DFT results

compound & symmetry & system & theory & remark & result \\
\hline
SiO2 on the polar planes of SiC (4H polytype, model 4) & - & C atom (bonded to 1 C at 1.53 Å and 3 Si at 1.90 to 1.93 Å; 1.2 Å from the defect's centre; 1.3 Å into the 4H-SiC from the interface at the Si face (0001) of 4H-SiC) at a regular C-C bond with added H (charge 0; spin moment 1 μB; 1.0 Å into the 4H-SiC from the interface at the Si face (0001) of 4H-SiC) in a stack & HSE06 & one small model of the interface; the passivant doesn't stay bonded at the defect; the named bond stays whole, and another breaks & ground-state intrinsic atomic orbital (IAO) charge on the carbon atom -0.79 e \\
gas-phase reaction between Zn(CH3)2 and atomic H yielding Zn(CH2)(CH3) and H2 by abstraction & - & - & PBE0-D3(BJ)//ωB97X-D3(BJ) & the same calculation in ωB97M-V missed its lab check on activation energies & activation enthalpy at 298 K relative to the separated reactants on the doublet surface 21.4 kJ mol⁻¹ \\
otherwise H-passivated GaN(0001) slab in which one Sc replaces the nearest like top-layer atom not bonded to the reactive site & - & reaction CH3* + H* → CH4(g) (recombinative desorption) at two neighbouring top atoms (Ga-CH3 and Ga-H), θ_H = 0.75 ML, cell area 1.05 nm² & r²SCAN+rVV10 & the surface rearranged as it relaxed & zero-point correction to the activation barrier -0.07 eV; zero-point correction to ΔE_rxn, to the separated products 0.03 eV \\
star-C4 adsorbed on Rh(111) & - & star-C4: three bare carbon atoms around a fourth & rev-vdW-DF2 & this method missed its lab check & formation energy relative to CH4(g) and H2(g) 7.20 eV \\
the reaction SiCl3N(C(CH3)(NCH(CH3)2))(CH(CH3)2)* → iPr-amd* + SiCl3* on Si-terminated NiSi2(111) & - & iPr-amd: N,N'-diisopropylacetamidinate & harmonic transition-state theory on RPBE//rev-vdW-DF2 & the saddle is mainly another motion than the bond's breaking & log10 kb (s⁻¹ per site, unit coverages) at 300 °C -9.5; log10 of the fraction of gas-phase collisions with the surface that lead to reaction at 300 °C -29.2 \\
pristine NiAl (110) facet & - & C atom (bonded to 2 H and 2 C) of intact adsorbed EtCOOH, adsorbed at an areal density of 1.08/nm² & RPBE ΔSCF on r²SCAN+rVV10 geometries & its lab check passed, but had no case like this; the hole is probably overscreened in this small cell; a charge-transfer final state, so the main line may lie higher & binding energy of the C 1s photoemission line (zero at the Fermi level, calibrated using one measured line) 286.36 eV \\
a-InGaZnO4 at a low density of 4.75 g/cm³ & - & In atom (bonded to 5 O at 2.05 to 2.24 Å) (the higher in coupling of 2 such), quenched, defect-free, sample ID 3 & LAK on r²SCAN geometries & such values missed their lab check, which had only other elements; a learned potential made the glass & ¹¹⁵In nuclear quadrupole coupling constant (C_Q) 140 MHz \\
polar orthorhombic (Pca21) ZrO2 with uncompensated vacancies on 3.12% of the O sites & - & (001) film at +2% biaxial strain, Zr32O62 cell, single domain, axis 1 the long one and 3 along the polarization as counted from fluorite & r²SCAN+rVV10 & not checked against measurements & stiffness coefficient C44 82 GPa; stiffness coefficient C55 75 GPa; stiffness coefficient C66 105 GPa \\
bare Mo(110) & - & Cl atom (in ClSi; bonded to Si) of reacted SiCl4 (split into ClSi (on Mo) and 3 × Cl (on Mo)), coverage 0.89 per nm² & r²SCAN ΔSCF on r²SCAN+rVV10 geometries & not checked against measurements; other products may be lower & Cl 2p3/2 binding energy shift relative to Cl bonded to Si in gas-phase SiCl4 (work function of the adsorbate-free surface added) -3.23 eV; Cl 2p3/2 binding-energy shift excluding final-state relaxation, relative to Cl bound to Si in gaseous SiCl4 and aligned to the vacuum level by adding the adsorbate-free work function -0.66 eV; Cl 2p3/2 BE shift due to final-state effects, referenced to Cl bound to Si in SiCl4 vapor (WF of the adsorbate-free surface added to the BE) -2.57 eV \\
amorphous Al2O3 with 7.2 OH per 100 Å² of surface & - & MoCl5 adsorbed on a full inhibitor layer of HCOOH (bound by HCOOH + OH* → CHO2* + H2O; 4.5 per nm²), surface cell area 1.11 nm² & transition-state theory on HSE06-D3(BJ)//r²SCAN+rVV10 & not checked against measurements; one patch of a glass that a learned potential made; the slab has a lower form; with estimated vibrations & Arrhenius desorption activation energy of the intact molecule at 400 °C 1.43 eV; log10 k_des (k_des in s⁻¹) for desorption of the intact molecule at 250 °C 4.7; log10 k_des (k_des in s⁻¹) for desorption of the intact molecule at 400 °C 7.8; log10 k_des (k_des in s⁻¹) for desorption of the intact molecule at 550 °C 9.7 \\
ZrSiO4 (zirconium orthosilicate) & #141 & vacancy on the Si sublattice (V_Si), charge -3, spin 1/2, about Cs symmetry, nucleus: Si with 4 O at 1.62 to 1.63 Å, 3.74 Å from the atom with the most spin & r²SCAN on HSE06 geometries & this charge is never the stable one & atomic spin population (Voronoi partitioning) 0.010 electrons \\
bare InN(10-10) & - & reaction Mg(C5H5)2(g) → MgC5H5* + C5H5* (dissociative adsorption; MgC5H5 goes to the N atom and C5H5 to the In atom) at two bonded surface atoms (bare In and bare N), 1.61 nm² supercell & r²SCAN+rVV10 & - & zero-point energy correction to the reaction energy from the separated reactants to the product -0.01 eV \\
H interstitial in amorphous In-Ga-Zn-O (In:Ga:Zn = 1:4:1) & - & N = 174 atoms, sample 2, EF − E_CBM = 0, with respect to ½H2 & HSE06 (relaxed in HSE06) & a learned potential made the glass; the activation energy is too high, to judge by measurements & ΔEf(min) + ΔEm(long-range) for charge state +1 0.92 eV \\
isolated Mo atom on a suspended pristine 1T-PtS2 monolayer & - & - & r²SCAN+rVV10 & this method missed its lab check & adsorption energy at the most stable site, relative to the isolated atom (positive = bound) 4.12 eV; transition-state energy for penetration relative to the free atom -1.92 eV; energy relative to bulk Mo at its deepest site 1.88 eV; formation energy of the pass-through transition state, referenced to bulk Mo 4.07 eV \\
an isolated pair of neutral In and Xe atoms & - & lowest electronic state found, spin-unrestricted & scalar-relativistic r²SCAN & - & expectation value of S² at a separation of 2.4 Å 0.76; expectation value of S² at a separation of 2.6 Å 0.76; expectation value of S² at a separation of 2.8 Å 0.76; expectation value of S² at a separation of 3 Å 0.76; expectation value of S² at a separation of 3.25 Å 0.76; expectation value of S² at a separation of 3.5 Å 0.76 \\
zinc-blende gallium(III) phosphide & - & vacancy on the Ga sublattice (V_Ga), net charge 0, spin state S = 3/2, defect symmetry ~Td & PBEsol on HSE06 geometries & such values missed their lab check; not corrected for spin contamination; values under 150 MHz may be the supercell's & spin-spin contribution to the zero-field splitting D 0.00 MHz; unsigned ZFS E value (electron spin dipolar term only) 0.00 MHz \\
zinc-blende GeSi & - & La dopant on a Ge site (La_Ge), ordered supercell, defect charge -1, La displaced from the lattice site, akin to a vacancy–interstitial complex, excluding scattering by free carriers & PBEsol (partly with r²SCAN force constants) + T-matrix and Boltzmann transport & the same calculation in r2SCAN missed its lab check on dopants that give free carriers; from a small supercell, whose images affect the defect strongly; the real, disordered material conducts heat much less well; rough, as an atom is too loosely held to be harmonic & defect density required to reduce the lattice thermal conductivity by 10% at 300 K 5.4e+17 per cm³; defect density required to reduce the lattice thermal conductivity by 50% at 300 K 1e+19 per cm³ \\
regular network Hf-O bond near the interface of a-In2O3 with an a-HfO2 overlayer & - & 2.0 Å into the amorphous HfO2 from interface 1, total charge 0, reaction: Hf-O + H2 → Hf-H + H-O & HISS & one path at one site in one model; may include a change elsewhere in the stack; not checked against measurements & Ea,fwd 0.95 eV; reverse reaction barrier 0.62 eV; reaction energy 0.34 eV \\
amorphous Ga-Zn-O with Ga:Zn = 5:1 & - & Zn atom (bonded to 4 O at 1.91 to 2.06 Å), quenched, defect-free, sample ID 2 & r2SCAN & such values missed their lab check; a learned potential made the glass & zinc-67 quadrupolar coupling C_Q -24.8 MHz; ηQ 0.77 \\
an adlayer of TaCp on Al-terminated Al3Ta(110) & - & 1.86 nm² cell & rev-vdW-DF2 & lies above a mixture of thinner and denser layers in rev-vdW-DF2; the program warned about an electronic state & work function at an adsorbate density of 3.2 nm⁻² 3.63 eV; mean Bader charge per adsorbate at 3.2 per nm² -0.30 e \\
β-trisilicon tetranitride & #176 & Bi dopant on a Si site (Bi_Si) & r2SCAN & - & dNN(Bi–N) at q = -3 2.23 angstrom; off-center distance of the Bi dopant, charge state -3 2.09 angstrom \\
TiN(100) (clean surface) & - & reaction HfCpCl3 → Hf(C5H5)Cl2* + Cl* (HfCpCl3 = trichloro(cyclopentadienyl)hafnium), surface cell area 1.16 nm², p = 10 Pa & transition-state theory on optB88-vdW//r²SCAN+rVV10 & r2SCAN+rVV10 missed its lab check on sticking probabilities & Arrhenius activation energy of the reaction from the adsorbed state at 250 °C 0.48 eV; log k (base 10, k in s⁻¹) for the surface reaction from the adsorbed state at 250 °C 8.3; log10(k_−1/s⁻¹) for the reverse step at 250 °C 8.7; log10 of the forward turnover frequency in s⁻¹ at 250 °C, neglecting the reverse reaction 4.1 \\
gas-phase reaction TaF4(NEtMe) → TaF4(NHMe) + C2H4 & - & - & CCSD(T)//PBE0-D3(BJ) & not checked against measurements & enthalpy of activation at 298 K (one step) 292.6 kJ mol⁻¹ \\
Sr3Au2 & #148 & crystal structure from r2SCAN & r2SCAN & - & (ρ₀λ)_a, constant mean free path 41.0 ×10⁻¹⁶ Ω m²; ρ₀λ product along c (constant mean free path approximation) 26.2 ×10⁻¹⁶ Ω m²; ρλ product (constant mean free path, from the direction-averaged conductivity) 34.5 ×10⁻¹⁶ Ω m² \\
h-BN-like ZnO with 41.7% Be substitution on the cation sublattice, layers constrained to be planar & - & fully relaxed, single Zn28Be20O48 SQS & r²SCAN+rVV10 & - & effective CN of Zn 3.7; mean Zn bond length 1.945 angstrom; effective CN of Be 3.1; mean Be bond length 1.618 angstrom; effective CN of O 2.6; mean O bond length 1.719 angstrom \\
fully CH3-passivated Si(111) (one group on each first-layer atom) & - & band of the rock of CH3 bonded to Si (18 modes per cell), 1.2 nm² surface cell & rev-vdW-DF2 & - & intensity-weighted band center in the harmonic approximation 742 cm⁻¹ \\
wurtzite Ga0.75Sc0.25N with Lu on 2.08% of the cation sites & - & stress-free, one quasi-random Ga35Sc12LuN48 cell, single domain & r²SCAN+rVV10 & - & clamped-ion contribution to the piezoelectric constant e33 -0.88 C/m2; internal-strain term of e33 2.45 C/m2; C33 at fixed internal atomic coordinates 377 GPa \\
HO2⁻-mediated Ge–Ge bond oxidation of the Ge model cluster GeH2F–GeH3 in water & - & 3 extra explicit H2O, [etchant] = 1 M, multistep oxidation pathway & ωB97M-V/SMD//B3LYP-D4 & this method missed its lab check & G(reactant complex) − G(separated reactants) at 25 °C 21.5 kJ mol⁻¹; first transition-state Gibbs energy referenced to infinitely separated reactants (germanium–oxygen bond formation and 2 hydrogen transfers, 25 °C) 29.9 kJ mol⁻¹; ΔG(INT) vs. separated reactants (adduct, 25 °C) -13.2 kJ mol⁻¹; Gibbs free energy of the product complex relative to the separated reactants at 25 °C -377.5 kJ mol⁻¹ \\
the reaction SiCl2OCH(CH2N(CH3)2)(CH3)* → SiClOCH(CH2N(CH3)2)(CH3)* + Cl* on Ni-terminated δ-Ni2Si(100) (axes b < a < c) & - & - & r²SCAN+rVV10//rev-vdW-DF2 & not checked against measurements & reaction energy with each species adsorbed separately -0.11 eV \\
the aqueous cleavage of the Si-O bond of SiF2-O in the ring SiF2O(SiH2O)2 (a cluster model of strained SiO2) by HF2⁻ & - & 3 further explicit waters, etchant at 1 mol/L, a second alternative to the lowest path found, associative path & ωB97M-V/C-PCM//B3LYP-D4 & this method missed its lab check & maximum Gibbs energy rise from the reactants or any minimum to a later transition state at 25 °C 29.1 kJ mol⁻¹ \\
gas-phase ion-pair formation e⁻ + Zr(iPr)(OMe)3 → Zr(iPr)(OMe)2⁺ (rearranged) + OCH3⁻ + e⁻ & - & - & PBE0-D3(BJ)//ωB97X-D3(BJ) & not checked against measurements & thermochemical threshold at 0 K 8.92 eV \\
CCHCHCO on Ni(111) & - & - & r²SCAN+rVV10//rev-vdW-DF2 & the same calculation in rev-vdW-DF2 missed its lab check & formation energy referenced to gas-phase CH4, H2O and H2 5.72 eV \\